formula, space group, case, theory, remark, result
surface reaction CHC_ads → C2_ads + H_ads on single-crystal Ir(100), -, -, rev-vdW-DF2, -, "C-H bond length in the transition state (breaking bond) 1.58 angstrom; imaginary frequency of the transition state (magnitude, rigid slab) 873 cm^-1; Bader charge on the adsorbate in the transition state (net) -0.54 e; E_ZPE(TS) − E_ZPE(IS) -0.13 eV"
gaseous In(SH), -, name: (sulfanyl)indium, binary-encounter-Bethe (BEB) theory on G0W0 levels//ωB97X-D3(BJ), not checked against measurements, total electron impact ionisation cross-section at 70 eV 9.35 Å²; total electron impact ionisation cross-section at 100 eV 8.79 Å²; total electron impact ionisation cross-section at 200 eV 6.81 Å²; total electron impact ionisation cross-section at 500 eV 4.02 Å²; total electron impact ionisation cross-section at 1000 eV 2.46 Å²
zinc-blende ZnTe, -, Fe_i, HSE06, a lower state may be missing; a charge may not be stable; the guest may have taken a host atom's site; this method missed its lab check on levels, zero-phonon line for hole capture in charge state 0 1.91 eV; Franck–Condon shift for hole capture at charge 0 0.56 eV; PL band maximum ħω_max for radiative capture of a VBM hole in charge state 0 1.35 eV; emission FWHM at 300 K for hole capture in charge state 0 0.40 eV
(0001) face of beta-Si3N4 carrying 6.0 NH2 sites and 6.0 NH sites per nm², -, "band of the rock of CH3 bonded to N (the 3rd highest in wavenumber of 3 such; 2 modes per cell) at the reacting site after the step N-H* + Mo(NtBu)2(NMe2)2 → N-Mo(NtBu)2(NMe2)* + HNMe2, supercell cross-section 1.5 nm²", r2SCAN+rVV10, such values missed their lab check in r2SCAN+rVV10; the product may have lower forms, ω_harm (lowest mode of the band) 1068 cm^-1; highest harmonic normal-mode frequency within the band 1094 cm^-1
Ga on As's site near the interface of HfO2 on GaAs(110), -, "3.1 Å into the GaAs from interface 1, the upper (110) face of GaAs against HfO2, at a site bonded to 4 Ga, Fermi level at the VBM of GaAs, against α-Ga and grey As", r²SCAN, one site in one model; not checked against measurements, E_f (q = +1) 2.12 eV; E_f (q = 0) 2.08 eV; E_f (q = -1) 2.58 eV; E_f (q = -2) 2.95 eV
2H-WSe2, P63/mmc, "Re on W's site, net spin 1 μB at charge 0 and 0 μB at charge -1", HISS, "a lower electronic state was found; such barriers missed their lab check, and real ones can be far lower", "E_b,n (classical, CC diagram, q = 0 before capture) 0.01 eV; Marcus electron-capture barrier, q = 0 0.01 eV; Marcus-theory energy barrier to hole capture, initial charge -1 1.53 eV"
the reaction Al(CH3CH(CH2)CH3)(hfac)* → Al(CH3CH(CH2)CH3)* + hfac* on Al/Cu-terminated θ-CuAl2(101), -, hfac: hexafluoroacetylacetonate, harmonic transition-state theory on r2SCAN+rVV10//rev-vdW-DF2, the same calculation in rev-vdW-DF2 missed its lab check on barriers; the surface itself rearranges; the saddle has no imaginary mode on a rigid slab, "common logarithm of the rate constant of the back reaction in s⁻¹ per site, at 300 °C and unit coverages 8.0"
rhombohedral LaAlO3, R-3c, "B_O, atoms exchanged with reservoirs of the pure elements", HSE06, not checked against measurements, formation energy E_f of the defect with charge +3 for a Fermi level at the top of the valence band -0.74 eV; formation energy E_f of the defect with charge +2 for a Fermi level at the top of the valence band 2.80 eV; formation energy E_f of the defect with charge -1 for a Fermi level at the top of the valence band 14.05 eV; formation energy E_f of the defect with charge -2 for a Fermi level at the top of the valence band 18.39 eV; formation energy E_f of the defect with charge -3 for a Fermi level at the top of the valence band 23.14 eV
c-Si, -, "(Au_Si + Si_i) complex, total magnetic moment 0 μB for q = +1 and 1 μB for q = 0", HISS, it has rearranged away from the named sites; one charge is never the lowest (negative U); one vibration describes it poorly; such values missed their lab check, "Huang–Rhys S of the final charge state +1 after a vertical transition at the geometry of charge state 0 27; effective phonon energy at charge +1, +1/0 configuration coordinate 6 meV; effective phonon energy at charge 0, +1/0 configuration coordinate 8 meV"
wurtzite GaN, P63mc, "B on Ga's site next to In on Ga's site, charge +1, spin 1/2, about C1 symmetry, nucleus: N with 4 Ga at 1.95 Å, 2.97 Å from the atom with the most spin", HSE06, -, a_iso(¹⁴N) 4.44 MHz; dipolar hyperfine coupling T of ¹⁴N (A∥ = A_iso + 2T) 2.56 MHz; quadrupolar coupling constant C_Q for nitrogen-14 0.23 MHz; asymmetry parameter η 0.20; integrated spin magnetization in the atom's Voronoi volume 0.044 electrons; atomic s spin population ρ_s (PAW sphere) 0.002 electrons
*MoO2Br2 → *MoOBr2 + *O on Mo(321) predosed with bromine to 6.3 atoms nm⁻², -, cell cross-section 1.11 nm^2, optB88-vdW//rev-vdW-DF2, "the same calculation in rev-vdW-DF2 missed its lab check on clean surfaces' barriers; the layer rearranges into a higher form than its reference, and a lower one may exist", activation barrier relative to the adsorbed reactant 0.52 eV; E_TS relative to the gas-phase reactant -2.89 eV; ΔE_TS relative to the clean surface (gas-phase reference for both) 3.27 eV
wurtzite AlN, P63mc, "Ca on Al's site next to Li on Al's site, charge 0, spin 1/2, about C1 symmetry, nucleus: N with 1 N at 1.39 Å, 2 Al at 1.99 to 2.01 Å, 1 Li at 2.04 Å and 1 Ca at 2.48 Å, with the most spin", HSE06, -, ¹⁴N principal hyperfine coupling constant (smallest in magnitude) -3.70 MHz; principal component of A(¹⁴N) with the second-largest magnitude -4.60 MHz; largest-magnitude principal value of the ¹⁴N hyperfine tensor 60.5 MHz; core-polarization contribution to the ¹⁴N isotropic hyperfine coupling constant -21.1 MHz